A (100) film of ScTe4 (about 13 Å thick, with S for the outermost Te) was studied in SCAN+rVV10, where its work function equals 5.55 eV.